Calculated properties

In$_6$AlP$_2$As$_5$ (space group No. 8), Al$_\text{P}$[0] (next to 4 In), 42-site supercell
functional: HSE06
remark: doubtful: the cell isn't fully relaxed
calculated E$_{LUMO}$ − E$_{HOMO}$: 0.000 eV
M$_{tot}$ per cell: 1 μ_B
largest on-site spin moment: 0.153 μ_B

KH$_3$Cu$_2$P$_2$O$_8$F$_2$ (space group No. 12), F$_\text{i}$[0], 36-site supercell
functional: HSE06
calculated E$_{LUMO}$ − E$_{HOMO}$: 0.709 eV
M$_{tot}$ per cell: 5 μ_B
largest on-site spin moment: 1.077 μ_B

AsP, Ge$_\text{As}$ in a sheet, Ge doping level: 6.25%
functional: HSE06
calculated E$_{LUMO}$ − E$_{HOMO}$: 1.264 eV
M$_{tot}$ per cell: 1 μ_B
largest on-site spin moment: 0.212 μ_B

intermetallic SrAu$_4$Sn (space group No. 216), Sn$_\text{Au}$[0], 24-site supercell
functional: PBEsol
calculated E$_{LUMO}$ − E$_{HOMO}$: 0.000 eV